amorphous SiO2 with 4.1 OH per nm², band of the rock of CH3 bonded to N (mixed with the bend of OH bonded to Si; umbrella of CH3 bonded to Si; the higher in wavenumber of 2 such; 2 modes per cell) at the reacting site after the step O-H* + SiMe3(NMe2) → O-SiMe2(NMe2)* + CH4, 1.5 nm² cell by r2SCAN+rVV10 (remark: not checked against measurements; one small patch, and a learned potential made the glass; noisy force constants; the product may have lower forms) -> infrared intensity (per cell, field normal to the surface) 68 km/mol
Si(100)-(2×1) with 0.5 ML OH and 0.5 ML H (one of each on every dimer, OH all on one side of the row), band of the twist of CH2 bonded to C and N (mixed with the rock of CH3 bonded to C; the lower in wavenumber of 2 such; one mode per cell) at the reacting site after the step O-H* + Hf(NEtMe)4 → O-Hf(NEtMe)3* + HNEtMe, 1.2 nm² supercell by PBEsol (remark: not checked against measurements; the product may have lower forms) -> infrared intensity (per cell, field normal to the surface) 0.0 km/mol